DFT results

scheelite-type BaWO4 [I41/a], +3.6% shear strain between [110] and [001]
functional: GGA-PBEsol
lowest q = 0 optical phonon frequency ν_opt (minus sign if imaginary): 57.62 cm^-1